Zn3STe2 (P63mc, no. 186), neutral interstitial hydrogen atom (H(i)), simulation box of 36 atoms; Hartree-Fock; calculated widest gap in the density of states around EF: 6.991 eV; calculated energy gap between occupied and unoccupied states: 6.991 eV
Ca3Pt4Ga2 (C2/m, no. 12), (001) facet, 16.9 Å slab; HSE06 hybrid DFT; calculated bandgap: 0.0 eV